- C2/m In2Si2O7 (110) covered by P4/mmm TiAl (001): r2SCAN+rVV10 with HSE06 band edges (remark: this method failed a lab check: a barrier's change between two metals on one substrate) electron Schottky barrier 0.06 eV, hole Schottky barrier 4.72 eV
- P63/mcm Y5Ge3(10-10) on P63/mmc MoTe2(0001): r2SCAN+rVV10 with HSE06 band edges (remark: this method failed a lab check: a barrier's change between two metals on one substrate) electron Schottky barrier 0.39 eV, hole Schottky barrier 0.81 eV
- O in place of As at the interface of Pt(001) on GaAs(001), 1.56×10¹⁴ per cm²: r2SCAN (remark: a lone dopant may differ; an idealized interface; this method failed its lab check on Si and Ge) n-type Schottky barrier height 0.37 eV, Schottky barrier height to p-type material, φ_Bp 0.59 eV
- CaAu5/Ge (110) Schottky junction: r2SCAN with HSE06 band edges (remark: this method failed its lab check) electron Schottky barrier 0.62 eV, hole Schottky barrier 0.03 eV
- RhTe/3C-SiC (110) Schottky junction: r2SCAN with HSE06 band edges (remark: this method failed its lab check) electron Schottky barrier 0.86 eV, hole Schottky barrier 1.36 eV
- I4/mcm KInTe2 (211) covered by I4/mmm La2BiO2 (103): r2SCAN+rVV10 with HSE06 band edges (remark: this method failed a lab check: a barrier's change between two metals on one substrate) electron Schottky barrier 0.24 eV, hole Schottky barrier 1.37 eV
- IrSi on Si(001), with segregated Bi: r2SCAN with HSE06 band edges (remark: this method failed its lab check) electron Schottky barrier 0.54 eV, hole Schottky barrier 0.58 eV
- Co(0001) on Sr-ended SrHfO3(010) (orthorhombic perovskite structure): r2SCAN+rVV10 with HSE06 band edges electron Schottky barrier 2.18 eV